DFT results

formula, symmetry, system, theory, surface energy γ [J/m²]
monoclinic Cu2GeHgS3Te(11-2) surface, Cm, -, DFT (r2SCAN), 0.39
CaYBiSe4, P2/m, (111) surface, r2SCAN+rVV10, 0.48